{"compound": "CoSi2", "space_group": "Fm-3m", "system": "brittle cleavage parallel to the (110) crystallographic plane, fluorite-type structure, cut between atomic planes 1.88 Å apart, with Co and Si outermost on both sides", "method": "DFT-r2SCAN", "number of broken bonds per unit area [per nm²]": 40.1, "elastic stiffness C′_33 (x′_3 along the plane normal) [GPa]": 319}
{"compound": "Zn", "space_group": "P63/mmc", "system": "cleavage on the (0001) plane, cut between atomic planes 2.46 Å apart", "method": "DFT-r2SCAN", "number of broken bonds per unit area [per nm²]": 50.9, "elastic stiffness C′_33 (x′_3 along the plane normal) [GPa]": 60}